Sr2Al3Sn [R-3m], Na substituting for Sr, 1 in 8 | DFT (PBEsol) | substitution energy 1.05 eV